When orthorhombic SrIrCd4 (Pmma, no. 51) (+3% (001) biaxial strain, out-of-plane dimension fixed) is calculated with GGA-PBEsol, the mean distance to the nearest neighbour is 2.814 Å, the shortest distance from Cd to its first shell of neighbours is 2.664 Å and the longest distance from Cd to its first shell of neighbours is 3.643 Å.

We ran GGA-PBEsol on monoclinic Zr3Ti4N7 (C2/m, no. 12) (ε = +1.6% along [001], all other strain components zero) and found that its mean distance to the nearest neighbour is 2.148 Å, its shortest distance from N to its first shell of neighbours is 2.112 Å and its longest distance from N to its first shell of neighbours is 2.329 Å.

When monoclinic Ga4Te2SeS (Pm, no. 6) is calculated with PBE+D3(BJ), the mean distance to the nearest neighbour is 2.474 Å, the lattice constant a is 6.692 Å, the lattice constant b is 3.902 Å, the lattice constant c is 8.492 Å, the β of the conventional cell is 107.3 ° and the mean distance from the Ga site to its 4 nearest neighbours is 2.522 Å.

When a sheet of CeOTe is calculated with GGA-PBEsol, the mean distance to the nearest neighbour is 2.581 Å, the height between the outermost atoms is 12.81 Å, the lattice constant a is 3.884 Å and the mean distance from the Te site to its 3 nearest neighbours is 3.107 Å.